We ran PBEsol on the (010) surface of K2SrZn2S4 (space group C2/m) (6.0 Å film) and found that its ionisation energy is 2.90 eV. When a (100)-oriented surface of titanium orthosilicate (space group P-421m) (film 10.9 angstroms in thickness) is calculated with HSE06, the ionisation energy is 8.79 eV. We ran PBEsol on a (010)-oriented surface of double perovskite strontium yttrium tantalate (film 11.7 angstroms in thickness) and found that its ionisation energy is 5.67 eV. We ran r2SCAN+D3(BJ) on a two-dimensional structure of LiZnCl3 (lithium zinc chloride) (space group Cmc21) (layer count 3) and found that its ionisation energy is 8.11 eV.